Calculated properties

Ta4WMoRu2 in Amm2, orthorhombic was studied in r2SCAN, where its electron-phonon interaction constant lambda equals 0.181 and its electron MFP at 300 K equals 20.35 nm.
MgCuZn in Imma, orthorhombic was studied in PBEsol, where its electron-phonon interaction constant lambda equals 0.197 and its electron MFP at 300 K equals 25.61 nm.